First-principles data

## LaY3O6 in Ia-3, temperature: 300, mass of: Y, mass: 138.9
Boltzmann equation in r2SCAN, with Y's mass set to 138.9 results
average lattice thermal conductivity at 300 K (BTE, r2SCAN) with the atomic mass of one element changed: 7.59 W m-1 K-1
maximum directional κL at 300 K from the r2SCAN phonon Boltzmann transport equation with one element's mass modified: 7.59 W m-1 K-1
lowest directional κL at 300 K (r2SCAN, phonon BTE, mass of one element altered): 7.59 W m-1 K-1
lattice thermal conductivity anisotropy κ_max/κ_min at 300 K with one element's mass changed (BTE, r2SCAN): 1.00
isotopically pure average lattice thermal conductivity at 300 K (r2SCAN, BTE, one element's mass changed): 7.61 W m-1 K-1
r²SCAN BTE mode-averaged phonon linewidth normalized by frequency at 300 K with mass substitution on one element: 1.90 %

## Ag2O2Pb in C2/c, temperature: 300, mass of: Ag, mass: 300.0
Boltzmann equation in r2SCAN, with Ag's mass set to 300 results
average lattice thermal conductivity at 300 K (BTE, r2SCAN) with the atomic mass of one element changed: 1.80 W m-1 K-1
maximum directional κL at 300 K from the r2SCAN phonon Boltzmann transport equation with one element's mass modified: 2.40 W m-1 K-1
lowest directional κL at 300 K (r2SCAN, phonon BTE, mass of one element altered): 1.14 W m-1 K-1
lattice thermal conductivity anisotropy κ_max/κ_min at 300 K with one element's mass changed (BTE, r2SCAN): 2.10
isotopically pure average lattice thermal conductivity at 300 K (r2SCAN, BTE, one element's mass changed): 1.80 W m-1 K-1
r²SCAN BTE mode-averaged phonon linewidth normalized by frequency at 300 K with mass substitution on one element: 2.48 %